crystal; case; method; remark; result
amorphous InGaZnO4 with a surface OH density of 6.9 nm⁻²; band of the O-H stretch of OH bonded to Ga (one mode per cell) at the reacting site before the step O-AlCl2* + H2O → O-AlCl(OH)* + HCl (earlier: AlCl3 monomer binds at O-H and loses Cl as HCl), 1.2 nm² per periodic cell; PBEsol; "not checked against measurements; one small patch, and a learned potential made the glass"; infrared intensity (per cell, field normal to the surface) 9.6 km/mol
pristine nickel (111) substrate; "surface Ni atom (bonded to H and 9 Ni; level with the adsorbate-free surface's top heavy atom; one of 2 alike) beside the adsorbed product of the step NH3 → NH2* + H* (NH3 dissociates at a bond to H), adsorption density 1.20 nm⁻²"; PBEsol ΔSCF on r2SCAN+rVV10 geometries; "the product may have lower forms; about the mean of a spin-split line"; core-level Ni 2p3/2 binding-energy shift (relative to the substrate's own line) -0.22 eV
a-In–Ga–Zn–O with cation ratio In:Ga:Zn = 5:1:6; "Zn atom (neighbours O at 1.97, 1.98 and 1.98 Å; H at 1.59 Å; nearest metal Zn at 2.84 Å; 1.59 Å from the defect) at an O vacancy with one H 2.5 Å away (charge -1; as H on metal; the missing O was bonded to 2 In and 2 Zn; the metals nearest to the vacant site are In at 1.6 Å, In at 1.9 Å, In at 2.5 Å, Zn at 2.5 Å and Zn at 2.8 Å)"; r2SCAN; "such values missed their lab check; a learned potential made the glass; it may ionize in a larger cell; metals trap two of the electrons, and in HSE06 such forms are almost never as stable as charge +1; includes a lasting rearrangement of the glass"; "quadrupole coupling C_Q of ⁶⁷Zn 12.0 MHz; field-gradient asymmetry η 0.09"
a-Na2Si2O5; reaction Si-O + HF → Si-F + H-O of one molecule with one Si-O bond, transition state for attack on a representative 1.67 Å Si–O bond, attacked Si coordinated by 4 O, leaving O by 2 Si at 128° to that bond; r2SCAN+rVV10; "a learned potential made the glass; other bonds change too; the highest of 2 saddles"; "Bader charge of the attacked Si 3.23 e; Bader charge of the leaving O -1.48 e; Bader charge of the molecule's F -0.88 e; Bader charge of the transferred H 0.65 e"